The reaction [C2H3O2]* + Hf(OtBu)4 → OtBu* + [C2H3O2]Hf(OtBu)3 (Hf(OtBu)4 = tetrakis(tert-butoxo)hafnium) at a full inhibitor layer of acetic acid (bound by AcOH + OH* → C2H3O2* + H2O; 3.4 per nm²), less one molecule per cell, on amorphous SiO2 with 4.1 OH/nm² (supercell area 1.45 nm², p_gas = 10 Pa) was studied in transition-state theory on optB88-vdW//r2SCAN+rVV10 (remark: not checked against measurements; one patch of a glass that a learned potential made; the slab has a lower form; with estimated vibrations), where its log10 of the surface reaction rate constant relative to the adsorbed state, k in s⁻¹, T = 250 °C equals 4.5.